ReCu4Te3Se [Cm, #8] by MACE-MPA-0 (machine-learned potential) (remark: without LO-TO splitting) → top optical phonon 217 cm-1
Ba2YZrO6 [C2/m] by MACE-MPA-0 (machine-learned potential) (remark: without LO-TO splitting) → top optical phonon 664 cm-1